Computed values

We ran PBEsol on TiN on 1.8 nm HfO2 and 0.7 nm SiO2, cap plane with 1 Al and 1 Zr, oxygen plane with 3 vacant, contact plane with 4 vacant and found that its work of separation W$_{sep}$ is 9.69 J/m^2.
When monoclinic ZrThLu$_{2}$Sb$_{2}$ [C2/m] is calculated with r2SCAN+rVV10, the highest magnetic moment on any atom is 0.68 μB, the magnetisation μ$_{0M}$ is 0.00 T, the absolute spin polarisation at the Fermi level is 0.0 % and the energy advantage of parallel spin alignment over the best alternative arrangement is -36.2 meV per magnetic atom.
When threefold-coordinated oxygen vacancy in a 5 nm HfO$_{2}$ film on 3.35 nm of SiO$_{2}$ is calculated with VASP (HSE06 single points, Freysoldt), the E$_{b}$ is 0.000 eV, the memory window is 4.77 V, the log10 of the retention time in seconds is 7.72 and the log₁₀ of the erasing time in s is 0.119.
We ran r²SCAN on tetragonal CmNiSi$_{3}$ [I4mm] and found that its E$_{form}$ is -0.59 eV atom⁻¹.